First-principles data

compound	system	method	remark	result
single Si adatom on the W(110) surface	-	r2SCAN+rVV10	-	closest W separation at the diffusion saddle point (lowest-barrier hop) 2.43 Å; adatom z coordinate at the saddle point of the easiest hop, with the clean surface's topmost atom at z = 0 1.95 Å; q_Bader(TS), lowest-barrier hop -0.18 e; size of the adatom's Hirshfeld spin moment at the activated state of the easiest hop 0.00 μB
a (100) superlattice of rutile TiO2 and SiO2	3 and 1 cation planes in turn, stress-free, space group P2/m	r2SCAN+rVV10	not checked against measurements	ECoN(Si) 5.9; greatest distance of any Si atom from its ideal site 0.00 Å; greatest distance of any O atom from its ideal site 0.17 Å
gaseous SiCl(NMe2)2	name: chlorobis(dimethylamido)silicon	ωB97M-V without VV10//ωB97X-D3(BJ)	-	total dipole moment 2.49 D
indium-doped wurtzite Al0.83Sc0.17N (12.5% of cation sites)	zero stress, single Al34Sc8In6N48 SQS, homogeneous polarization switching via the nonpolar h-BN-like phase	r2SCAN	the same calculation in r2SCAN+rVV10 missed its lab check; real films switch at far lower fields	intrinsic coercive field for forward switching, from the steepest slope of the energy path 24.5 MV/cm; homogeneous-switching coercive field from the path's steepest slope, backward 25.3 MV/cm
amorphous SiO2 with 4.1 Si-CH3 per nm²	C atom (in a molecule with no bond to the surface; bonded to 3 H and O) of intact adsorbed Hf(MeCp)2Me(OMe), coverage 0.69 per nm²	r2SCAN+rVV10	one small patch, and a learned potential made the glass	bond distance R(C–H) 1.10 Å; bond distance R(C–O) 1.39 Å; Δz above the uppermost heavy atom of the adsorbate-free surface 2.2 Å
Al(CH3)2(a) → Al(CH3)(a) + CH3(a) on the copper (111) surface	-	harmonic transition-state theory on rev-vdW-DF2	this method missed its lab check on barriers	decadic logarithm of the forward rate coefficient in s⁻¹ at 200 °C 5.9; decadic logarithm of the forward rate coefficient in s⁻¹ at 300 °C 6.8; decadic logarithm of the forward rate coefficient in s⁻¹ at 400 °C 7.5; log10 kb (s⁻¹ per site, unit coverages) at 300 °C 10.1
O interstitial in amorphous In-Zn-O (In:Zn = 1:5)	at a site where it rests at charge 0 as a peroxide ion, with O bonded to In at 2.13 Å, In at 2.44 Å, and O bonded to Zn at 1.97 Å, Zn at 2.07 Å, In at 2.22 Å, Fermi level at the conduction band minimum, against ½O2	r2SCAN	a learned potential made the glass; not checked against measurements, and a related check on crystals missed; one site in one model	energy required to form the defect in charge state 0 0.65 eV; energy required to form the defect in charge state -2 -0.97 eV
Mg grown pseudomorphically on the clean TaC(100) surface	-	rev-vdW-DF2	the same calculation in r2SCAN+rVV10 missed its lab check on wetting	layer 1 addition energy per atom, relative to the equilibrium bulk metal (negative: wets) -0.28 eV; per-atom energy of added monolayer 2 with the unstrained bulk metal as zero -0.04 eV; per-atom energy of added monolayer 3 with the unstrained bulk metal as zero 0.03 eV; formation energy of the first monolayer per unit area, from the bulk metal and the bare substrate -0.46 J/m2; adsorption energy per atom of the first monolayer, free-atom reference (positive = exothermic) 1.66 eV
O vacancy in a stack of monoclinic HfO2(010) sandwiched between Mo(110) electrodes, with an excess of 5.6 O per nm²	1.9 Å from the outermost atomic plane of the electrode at interface 1, coordinated by 2 Hf and 1 Mo, 9.4×10¹³ cm⁻²	r2SCAN	one site in one model; only its sign was checked against measurements	electron barrier shift (positive for an increase in effective work function) -0.06 eV
SiF2CH3 adsorbate on PtSi(011) with Si termination, indexed with axes b < a < c	-	r2SCAN+rVV10//rev-vdW-DF2	the same calculation in rev-vdW-DF2 missed its lab check	formation energy w.r.t. CH4(g) + SiH4(g) + HF(g) + H2(g) -3.60 eV
amorphous Ta2O5 surface bearing 4.7 OH groups per nm²	(cyclopentadienyl)tris(dimethylamido)hafnium adsorbed, 1.27 nm² of surface per supercell	rev-vdW-DF2//r2SCAN+rVV10	not checked against measurements; one patch of a glass that a learned potential made; the slab has a lower form	energy of molecular adsorption, with negative values meaning bound -1.69 eV
Si3Ge (P-4m2) with B on 12.5% of the Ge sites (1.5×10²¹ cm⁻³)	ordered alloy, periodic array of neutral dopants, at the undoped r2SCAN lattice, no spin-orbit coupling	TASK on r2SCAN geometries	not checked against measurements	carrier group velocity at the Fermi surface divided by that of the pristine host band, corrected for the array's zone folding 0.99; Bloch spectral weight of the unfolded band at the Fermi level EF 98 %; boron admixture in the band at the Fermi energy 3.2 %; contribution of the replaced host atom to the band at the Fermi surface before doping 4.3 %